Calculated properties

crystal	symmetry	case	method	remark	result
N,N'-dimethylacetamidine adsorbed on hydroxylated α-Al2O3(0001), with 15.3 bridging OH per nm²	-	coverage 0.73 per nm², intact	HSE06-D3//r2SCAN+rVV10	not checked against measurements	adsorption energy, negative when adsorption is favourable -0.95 eV
HfZrO4	P21	interstitial C, an ordered alloy	DFT-HSE06	a lower state may be missing; a charge may not be stable; the host's gap may be too narrow; this method missed its lab check	double donor level (+2/+1) above Ev 3.36 eV; double donor level (+2/+1) below Ec 2.39 eV; donor level (+1/0) above Ev 3.43 eV; donor ionization energy (+1/0) 2.32 eV; acceptor ionization energy (0/-1) 3.55 eV; acceptor level (0/-1) below Ec 2.20 eV
amorphous SiO2 with 4.1 OH per nm²	-	etch step (*O)3Si(OH) + HF(g) → (*O)2SiF(OH) + *OH (HF breaking the Si-O back bond, with a neighbouring group of the surface as the proton's relay), at a site where one Si atom starts bonded to O at 1.59, O at 1.61, O at 1.64, O at 1.65 Å, 1.45 nm² cell	rev-vdW-DF2//r2SCAN+rVV10	r2SCAN+rVV10 missed its lab check on barriers; one patch of a glass that a learned potential made; one site of one small amorphous model; the surface is metastable, as it has a lower form	ΔE‡ relative to the adsorbed state 1.02 eV; energy of the transition state relative to the isolated reactants 0.29 eV; activation energy of the reverse reaction 1.52 eV
amorphous InGaZnO₄ with an O vacancy, quenched at a rate of 270 K/ps	-	mean value over samples	r2SCAN + transition-state theory	a learned potential made the glass; not checked against measurements	Ea(D) of the defect (q = +2, 100–400 °C) 1.38 eV
layer of I adatoms on the Si-terminated C49-TiSi₂(021) surface (a < c < b setting)	-	surface cell area 1.36 nm²	r2SCAN+rVV10//rev-vdW-DF2	not checked against measurements; the surface itself rearranges	adlayer formation energy per adsorbate at 8.8/nm², with gas-phase I2 as the reference state -1.16 eV
amorphous Ta₂O₅ substrate (OH density 4.7/nm²) after the Ru(tmm)(CO)₃ precursor chemisorbs on O-H* without ligand loss to give O-Ru(CO)₃(tmm·H)*	-	reaction Ru(CO)3(tmm·H)* + H2 → RuH(CO)3* + tmm·H2, at a gas pressure of 10 Pa, in a 1.27 nm² simulation cell	transition-state theory on HSE06-D3(BJ)//r2SCAN+rVV10	not checked against measurements; one patch of a glass that a learned potential made; the slab has a lower form; with estimated vibrations	base-10 logarithm of the unimolecular rate constant from the adsorbed state in s⁻¹ at 250 °C -2.3
e + RuOBr₄ → Br + RuOBr₃+ + 2e (dissociative ionization, gas phase)	-	-	B2GP-PLYP-D3(BJ)//ωB97X-D3(BJ)	not checked against measurements	Eth (thermochemical, 0 K) 10.57 eV
reaction Ru(acac)2(CO)2* + O* → Ru(acac)2(CO)* + CO2* on Ru(10-15)	-	acac: acetylacetonate	RPBE//rev-vdW-DF2	this method puts whole depositions too far uphill	surface reaction energy ΔE, each adsorbate in its own cell -1.28 eV
Pt (111), bare	-	reaction Ru(tmm)(CO)3 → Ru(tmm)(CO)2* + CO* (Ru(tmm)(CO)3 = tricarbonyl(trimethylenemethane)ruthenium) at a full inhibitor layer of ethanol (bound by EtOH → C2H5O* + ½ H2; 4.2 per nm²), less one molecule per cell,, at a gas pressure of 10 Pa, in a 1.67 nm² simulation cell	transition-state theory on r2SCAN+rVV10	not checked against measurements; from a constrained structure, not a true saddle; the product can fall back, so it assumes a further step that takes 1 s; the top may be a constrained point on the way into the layer; with estimated vibrations	common logarithm of the net per-site reaction rate in s⁻¹ at 150 °C, competition from other reactions ignored -6.1; common logarithm of the net per-site reaction rate in s⁻¹ at 250 °C, competition from other reactions ignored -7.5; common logarithm of the net per-site reaction rate in s⁻¹ at 350 °C, competition from other reactions ignored -8.5
decomposition of surface-bound SiH₂F to surface-bound SiHF and hydrogen adatom on Mo(111)	-	-	harmonic transition-state theory on r2SCAN+rVV10//rev-vdW-DF2	the same calculation in rev-vdW-DF2 missed its lab check on barriers	log10(kf/s⁻¹) at 200 °C 10.6; log10(kf/s⁻¹) at 300 °C 11.1; log10(kf/s⁻¹) at 400 °C 11.4; 300 °C reverse rate constant per site at unit coverages, log10(k/s⁻¹) 9.0
Zn-site-doped ZnO (P63mc, [Ga]/([Ga]+[Zn]) = 2.78%, N_Ga = 1.2×10²¹ cm⁻³)	-	periodically doped with neutral impurities, r2SCAN cell parameters from before doping, excluding SOC	TASK on r2SCAN geometries	the same calculation in HSE06 missed its lab check	Burstein–Moss shift of the undoped host at the same electron concentration in the rigid-band approximation 1.281 eV; optical mass m_opt of the unperturbed host bands filled to the same electron concentration 0.460 mₑ; unscreened intraband plasma energy ħω_p of the dopant-free host with the Fermi level rigidly shifted to the same electron density 1.88 eV
β-Si3N4(0001) with 6.0 NH2 and 6.0 NH per nm²	-	band of the rock of CH3 bonded to C (the higher in wavenumber of 2 such; 2 modes per cell) at the reacting site after the step N-H* + Hf(MeCp)2Me(OMe) → N-Hf(MeCp)2(OMe)* + CH4, 1.5 nm² cell	r2SCAN+rVV10	not checked against measurements; the product may have lower forms	IR intensity per cell with the field normal to the surface 3.2 km/mol
bare monoclinic WO3(001)	-	ordered monolayer of the thiol C6H6S (R-SH → RS* + H*, R = phenyl, H* on a surface anion), 3.69 molecules per nm², 2 per cell	rev-vdW-DF2	this kind of calculation missed its lab check; such changes were mostly too negative; protons moved, so the layer isn't quite the equation's product	work function change upon coating (vacuum level shift, no band bending) -1.82 eV
amorphous In2O3	-	O atom (bonded to 4 In; 3.50 Å from the defect) at interstitial H (charge -1; as H on metal; nearest metals In at 1.8 Å, In at 2.0 Å, In at 2.5 Å, In at 3.3 Å and In at 3.7 Å)	LAK on r2SCAN geometries	such values missed their lab check; a learned potential made the glass; usually not the lowest form at this charge; the sign means little, as η is near 1	oxygen-17 quadrupolar coupling C_Q 1.80 MHz
C₂H₂ on Ir(111)	-	-	RPBE//rev-vdW-DF2	the same calculation in rev-vdW-DF2 missed its lab check on binding energies	harmonic Gibbs free energy of adsorption at 10 Pa and 200 °C -1.03 eV; harmonic Gibbs free energy of adsorption at 10 Pa and 300 °C -0.77 eV; harmonic Gibbs free energy of adsorption at 10 Pa and 400 °C -0.51 eV
amorphous indium gallium zinc oxide with an atomic ratio of In:Ga:Zn = 3:1:1	-	random atom, without defects	r2SCAN ΔSCF	not checked against measurements; a learned potential made the glass	ΔEB(O 1s) relative to the O average in the defect-free film (mean of 32 sites) 0.01 eV; Eb(O 1s, lowest of 32 sites) − Eb(O 1s, defect-free film mean) -0.74 eV; XPS binding-energy shift of O 1s from the oxygen average in the defect-free film (highest value among 32 sites) 0.94 eV; dispersion (1 s.d.) of oxygen 1s core-level shifts among 32 sites 0.40 eV; ΔEB(O 1s) averaged over the 8 sites with a first coordination shell of 2 In and 1 Ga, measured from the mean O value in the film without defects -0.04 eV; avg. ΔBE(O 1s) (3 sites bonded to 2 In + 1 Ga + 1 Zn, vs. mean O BE of the defect-free film) 0.28 eV